Br₄K₂NaRb (Cmcm) by r²SCAN+rVV10 shifted to the HSE06 gap → n∞ 1.60, ε∞ 2.57, 589 nm refractive index 1.63, long-wavelength Δn 0.007, 589 nm birefringence 0.007, V-number 37
Li4GaF7 (F-43m) by r²SCAN shifted to the HSE06 gap → n∞ 1.34, ε∞ 1.81, 589 nm refractive index 1.35, V-number 110, photon energy at which the direct absorption coefficient reaches 1 μm⁻¹ 9.05 eV, calculated optical absorption onset relative to Eg 0.29 eV
At₆Cs₂LuNa (Fm3̄m) by r²SCAN shifted to the HSE06 gap + spin-orbit coupling → n∞ 2.10, ε∞ 4.43, 589 nm refractive index 2.26, V-number 7.6, photon energy at which the direct absorption coefficient reaches 1 μm⁻¹ 2.87 eV, calculated optical absorption onset relative to Eg 0.04 eV
LaPmRb₂Se₄ (P2/m) by r²SCAN+rVV10 shifted to the HSE06 gap → n∞ 2.26, ε∞ 5.09, 589 nm refractive index 2.41, long-wavelength Δn 0.120, 589 nm birefringence 0.165, V-number 10
C₄H₂₀B₆N₂O₁₄ (P1̄) by r²SCAN+rVV10 shifted to the HSE06 gap → n∞ 1.54, ε∞ 2.36, 589 nm refractive index 1.55, long-wavelength Δn 0.070, 589 nm birefringence 0.072, V-number 87
C₁₆H₂₄Br₄N₂Zn (P1) by r²SCAN+rVV10 shifted to the HSE06 gap → n∞ 1.74, ε∞ 3.04, 589 nm refractive index 1.78, long-wavelength Δn 0.201, 589 nm birefringence 0.223, V-number 27
N₂PoTh₂ (I4/mmm) by r²SCAN shifted to the HSE06 gap + spin-orbit coupling → n∞ 3.08, ε∞ 9.50, 589 nm refractive index 3.53, long-wavelength Δn 0.275, 589 nm birefringence 0.401, photon energy at which the direct absorption coefficient reaches 1 μm⁻¹ 1.51 eV
Br₆MgPuRb (P3̄1c) by r²SCAN+rVV10 shifted to the HSE06 gap → n∞ 1.68, ε∞ 2.81, 589 nm refractive index 1.70, long-wavelength Δn 0.030, 589 nm birefringence 0.034, V-number 44
Rb2LiInBr6 (Fm-3m) by r²SCAN+rVV10 shifted to the HSE06 gap → n∞ 1.84, ε∞ 3.39, 589 nm refractive index 1.89, V-number 21, photon energy at which the direct absorption coefficient reaches 1 μm⁻¹ 3.35 eV, calculated optical absorption onset relative to Eg 0.49 eV
Br₈Pb₃Rb₂ (C2/m) by r²SCAN shifted to the HSE06 gap + spin-orbit coupling → n∞ 1.95, ε∞ 3.81, 589 nm refractive index 2.05, long-wavelength Δn 0.024, 589 nm birefringence 0.033, V-number 13
SrGa2Br8 (C2/m) by r²SCAN+rVV10 shifted to the HSE06 gap → n∞ 1.82, ε∞ 3.30, 589 nm refractive index 1.86, long-wavelength Δn 0.051, 589 nm birefringence 0.055, V-number 28
Br₆LiMn₂Na (R3) by r²SCAN+U+rVV10 shifted to the HSE06 gap → n∞ 1.89, ε∞ 3.57, 589 nm refractive index 1.93, long-wavelength Δn 0.004, 589 nm birefringence 0.006, V-number 29